crystal; symmetry; method; shear modulus of elasticity [GPa]; modulus of elasticity in tension [GPa]
Sc₃TlN; Pm-3m; r²SCAN+rVV10; 91; 216
HoRuGe; Pnma; DFT-r2SCAN; 52; 139